Computed values

Compound, Symmetry, System, Theory, Ionization energy [eV]
CuZrF6, C2/m, "(100) surface, 8.6 Å film", r2SCAN+rVV10, 8.0
(110)-oriented distrontium divanadate surface, No. 12, 17.6 Å film, DFT-HSE06, 7.3